First-principles data

Task: estimate the r2SCAN on HSE06 geometries result for N_{i} in β-trisilicon tetranitride (charge -2, spin 1/2, about C1 symmetry, nucleus: N with 3 Si at 1.70 to 1.83 Å, 2.3 Å from the atom with the most spin) (remark: this charge is never the stable one).
Answer: ¹⁴N nuclear quadrupole coupling constant -1.98 MHz and spin-up minus spin-down electron count in the atom's Voronoi cell 0.094 electrons